Task: estimate the r2SCAN+rVV10 result for a surface O atom (bonded to 3 Hf, and to Hf of the adsorbate; 1.3 Å below the adsorbate-free surface's top heavy atom) beside reacted HfI4 (split into HfI3 (on Hf and O) and I (on Hf)) on hydroxylated m-HfO2(-111) with terminal and bridging OH coverages of 2.3 and 2.3 nm⁻² (surface coverage 0.76 nm⁻²) (remark: other products may be lower).
Answer: smallest bond length d(O–Hf) 2.21 Å, length of the longest oxygen–hafnium bond 2.41 Å and d(O–Hf_ads) 2.09 Å